Computed values

PBEsol gives CaLaCuS3 (space group No. 63) a volume per atom of 21.6 Å³/atom.
PBEsol gives Ti5VSn2O2 (space group No. 38) a volume per atom of 14.4 Å³/atom.
HSE06+D3(BJ) predicts that Ta2MoS5Se (space group No. 8) has a volume per atom of 17.9 Å³/atom.
MS2 predicts that SrRu2Pb2 (space group No. 139) has a volume per atom of 23.8 Å³/atom.